InGaP2 (space group Cm), at 1.5 GPa by DFT-PBEsol → longest Ga–neighbour distance in the first coordination sphere 2.372 angstrom, dilatation ΔV/V -1.896 %
L12 Pd3Ti (space group Pm-3m) by r2SCAN+rVV10 (remark: doubtful) → average DOS within approximately ±0.2 eV of the Fermi level 0.310 states/eV per atom
BaNi2As2 (barium nickel arsenide) (space group C2/m), -1% biaxial strain parallel to (001) by DFT (LDA) → average DOS within approximately ±0.2 eV of the Fermi level 0.734 states/eV per atom
Nb3S4Se2, sheet by SevenNet-0 (machine-learned potential) → E_f -0.96 eV atom⁻¹
MgCdSn2O6 (magnesium cadmium tin oxide) (space group R3), at a pressure of 6 GPa by HSE06@PBE → calculated E_g^dir 3.428 eV
Ge3O4Se2 (space group C2) by DFT-PBE → m_e* 0.32 m0
γ-GeTe (space group Pnma) by DFT (LDA) (remark: doubtful) → total energy with respect to the NaCl-type structure -2.57 meV per atom
TaMoN2 (tantalum molybdenum nitride) (space group P-3m1), cell parameters taken from VMoN2 by DFT-PBEsol → mean NN distance 2.097 angstrom, ⟨d_NN⟩ (Ta site, 6-fold coordination) 2.115 angstrom